Calculated properties

amorphous 1:4:1 indium-gallium-zinc oxide, O atom (bonded to 3 In; 2.35 Å from the defect) at interstitial H (charge +1; as a hydroxyl; nearest metals Ga at 2.4 Å, In at 2.7 Å, Ga at 3.0 Å, Zn at 3.1 Å and Ga at 3.4 Å) by DFT (r2SCAN) (remark: such values missed their lab check; a learned potential made the glass) -> ¹⁷O quadrupole coupling constant (C_Q) 4.95 MHz, EFG tensor asymmetry 0.28
amorphous In-Ga-Zn oxide (In:Ga:Zn = 2:1:2), O atom (bonded to 1 In, 1 Ga and 1 Zn at 1.87 to 2.12 Å), defect-free, quenched sample 5 by LAK on r2SCAN geometries (remark: such values missed their lab check; a learned potential made the glass) -> ¹⁷O quadrupole coupling constant (C_Q) 5.06 MHz